| Compound | Case | Theory | Remark | Intrinsic activation energy (adsorbed state to transition state) [eV] | ΔE<sub>TS</sub> (vs. separated reactants) [eV] | Reverse activation energy relative to the adsorbed products [eV] | Overall barrier E<sub>b</sub> (biggest climb from any state to a downstream state, up to and including desorption) [eV] |
|---|---|---|---|---|---|---|---|
| α-cristobalite SiO2(101) with 4.9 single silanols per nm² | reaction O-H* + Si(OEt)4 + MeNH2 → O-Si(OEt)3* + EtOH + MeNH2 (first ligand exchange), 1.63 nm² cell | rev-vdW-DF2//r2SCAN+rVV10 | r2SCAN+rVV10 missed its lab check on barriers | 0.65 | -1.37 | 0.96 | 1.65 |